Ga2NAs [P3m1]
functional: PW91
electronic density of states near the Fermi level (within about 0.2 eV): 0.138 states/eV per atom

Li3La [Fm-3m]
functional: r2SCAN
electronic density of states near the Fermi level (within about 0.2 eV): 1.118 states/eV per atom
average vF: 2.326 10⁵ m/s

Fe2Pd3Ag3 [P4mm], on the lattice of Fe2Co3Ag3
functional: LAK
electronic density of states near the Fermi level (within about 0.2 eV): 0.689 states/eV per atom
highest spin moment of any atom: 3.382 Bohr magnetons

CdAg2Ge [Fm-3m]
functional: PBE
electronic density of states near the Fermi level (within about 0.2 eV): 0.341 states/eV per atom
average vF: 9.605 10⁵ m/s
elastic constant C11: 65.85 GPa
elastic constant C12: 74.51 GPa
elastic constant C44: 13.04 GPa
orientationally averaged unscreened plasma frequency: 6.433 eV

La2Co3Cu3 [Pmmm], -2.4% biaxial strain in the (001) plane
functional: LDA
remark: doubtful
electronic density of states near the Fermi level (within about 0.2 eV): 0.532 states/eV per atom
mean biaxial stress (tension positive): -3.818 GPa

HfTa2C3 [Immm], -0.5% biaxial strain in the (001) plane
functional: r2SCAN
electronic density of states near the Fermi level (within about 0.2 eV): 0.262 states/eV per atom
energy difference ΔE with respect to the unstrained lattice: 1.212 meV per atom
mean biaxial stress (tension positive): -3.457 GPa

Si4CGe3 [Amm2]
functional: r2SCAN
electronic density of states near the Fermi level (within about 0.2 eV): 0.093 states/eV per atom

YCl [P-3m1]
functional: r2SCAN
electronic density of states near the Fermi level (within about 0.2 eV): 1.344 states/eV per atom
average vF: 2.071 10⁵ m/s